Simulation summary

Within ωB97M-V/SMD//B3LYP-D4, the aqueous cleavage of the Mo-O bond of MoO2(OH)-OMoO2OH (a cluster model of MoO3) by HF (2 further explicit waters, etchant at 1 mol/L, a path on which the metal first binds the new group) (remark: this method missed its lab check; includes the metal's uptake of water; the metal may hold too few waters; forms with a further bridge, which can be much lower, were left out) is found to have an electronic energy of the reactant complex relative to the separated reactants of -54.0 kJ/mol, an electronic energy of the first transition state relative to the separated reactants (Mo-F forms and H transfer) of -39.8 kJ/mol, an electronic energy of the intermediate relative to the separated reactants (with the bond whole and a new group other than water on the metal) of -96.4 kJ/mol, an electronic energy of the second transition state relative to the separated reactants (Mo-O breaks and H transfer) of -43.1 kJ/mol and an electronic energy of the product complex relative to the separated reactants of -67.0 kJ/mol. Within ωB97M-V/SMD//B3LYP-D4, the aqueous cleavage of the Si-O bond of SiF3-OSi(NH2)3 (a cluster model of silicon oxynitride) by H3PO4 (3 further explicit waters, etchant at 1 mol/L, associative path) (remark: this method missed its lab check) is found to have an electronic energy of the reactant complex relative to the separated reactants of -75.3 kJ/mol, an electronic energy of the first intermediate relative to the separated reactants (adduct) of -104.4 kJ/mol, an electronic energy of the second transition state relative to the separated reactants (Si-O forms) of -83.4 kJ/mol, an electronic energy of the second intermediate relative to the separated reactants (adduct) of -121.4 kJ/mol, an electronic energy of the third transition state relative to the separated reactants (2 H transfers) of -103.6 kJ/mol and an electronic energy of the third intermediate relative to the separated reactants (adduct) of -128.0 kJ/mol.